Calculated properties

Al3VO6 [C2], (001) surface, another cut / r2SCAN+U / E_surf: 1.75 J/m^2
RuW5N6 [I4/mmm], (110) surface / RPBE / Ead of C using RPBE: 1.74 eV